DFT results

With r²SCAN, we obtain for ScBaTlBr6 [P2_1, No. 4] an electronic part of the relative permittivity at the r²SCAN level of 3.84.
Calculations on YTeI [Pmmn, No. 59] with r²SCAN yield an electronic part of the relative permittivity at the r²SCAN level of 5.86.
With r²SCAN, we obtain for PbSiO4 [I4_1/amd, No. 141] an electronic part of the relative permittivity at the r²SCAN level of 4.83.
With r²SCAN, we obtain for NbGaSr2O6 [R-3, No. 148] an electronic part of the relative permittivity at the r²SCAN level of 4.39.